Simulation summary

At the r²SCAN+rVV10 level, As2CaLa2 (P4/mbm) shows a Ca 3d partial density of states at the Fermi level per eV per Ca atom of 0.23, a La 5d partial density of states at the Fermi level per eV per La atom of 0.44, a La 4f partial density of states at the Fermi level per eV per La atom of 0.048, an As 4s partial density of states at the Fermi level per eV per As atom of 0.003 and an As 4p partial density of states at the Fermi level per eV per As atom of 0.045.

At the r²SCAN level, Al4Au4Pd3 (Immm) shows a Pd 4d partial density of states at the Fermi level per eV per Pd atom of 0.19, an Au 5d partial density of states at the Fermi level per eV per Au atom of 0.062 and an Al 3p partial density of states at the Fermi level per eV per Al atom of 0.31.

At the r²SCAN level, Cr2N (P2/c) shows a Cr 3d partial density of states at the Fermi level per eV per Cr atom of 0.13 and a N 2p partial density of states at the Fermi level per eV per N atom of 0.029.

According to r²SCAN, N6TiY5 (C2/m) has an Y 4d partial density of states at the Fermi level per eV per Y atom of 0.18, a Ti 3d partial density of states at the Fermi level per eV per Ti atom of 0.58 and a N 2p partial density of states at the Fermi level per eV per N atom of 0.051.